Computed values

## B1 lead sulphide, ruthenium interstitial (Ru_{i})
r2SCAN+rVV10 results
remark: this charge state isn't settled
shortest Ru–S bond length, q = +2: 2.41 Å
shortest Ru–S bond length, q = 0: 2.38 Å